DFT results

When phosphorus replacing silicon at the interface between TiN(111) and Si(111) (areal density 1.95 × 10¹⁴ cm⁻²) is calculated with hybrid DFT (HSE06) (remark: an idealized interface; the same calculation in r2SCAN failed its lab check), the electron barrier is 0.19 eV and the hole barrier is 0.96 eV.

When aluminum replacing germanium or silicon at the interface of NiSi₀.₅Ge₀.₅(101̄) on Si₀.₅Ge₀.₅(111) (areal density 0.94 × 10¹⁴ cm⁻²) is calculated with DFT (r2SCAN) (remark: a nearly equal site gives another shift; an idealized interface; this method failed its lab check), the segregation energy (from the interior of Si0.5Ge0.5) is -1.18 eV, the segregation energy (from the interior of NiSi0.5Ge0.5) is -0.10 eV and the shift of the electron barrier (doped less clean) is 0.01 eV.

When Fd-3m Ti2C(110) on Fd-3m C(110) is calculated with r²SCAN+rVV10, the shortest distance across is 2.00 Å.

When β-Al1.5In0.5O3/β-Al0.75In0.5Ga0.75O3 on β-Ga2O3(001) is calculated with a dielectric-dependent hybrid + spin-orbit coupling (remark: this method failed a lab check: barrier for holes), the hole barrier from the first layer into the second is -0.386 eV.

When the epitaxial SrF₂/Si(111) interface is calculated with r²SCAN+rVV10 (remark: not checked against measurements), the electronic permittivity of the film along the normal is 2.22.

We ran DFT (r2SCAN) on the ZrNi/GaN(0001̄) interface and found that its interface energy is -0.45 J/m².

When the Bi(0001) [R3̄m]/Sr₃P₂O₈(0001) [R3̄m] interface is calculated with r²SCAN+rVV10 (remark: this method failed a lab check: work of separation), the work of separation is 0.27 J/m².

When the Mg₀.₇₅Hg₀.₂₅Te/Hg₀.₆₈₇₅Cd₀.₃₁₂₅S₀.₀₆₂₅Te₀.₉₃₇₅ interface, coherently strained to (001)-oriented CdTe is calculated with HSE06 + spin-orbit coupling, the electron barrier from the first layer into the second is -1.110 eV, the hole barrier from the first layer into the second is -0.630 eV, the theoretical first layer's gap is 1.799 eV and the theoretical second layer's gap is 0.058 eV.